Calculations on Sn2TeS (Pmn21, No. 31) (temperature: 900, bands: hse06) with Boltzmann transport with scattering in proportion to the density of states (r2SCAN's bands fitted to HSE06's, with spin-orbit coupling) yield a thermopower of the undoped material at 900 K with DOS-proportional scattering of 248 μV K⁻¹.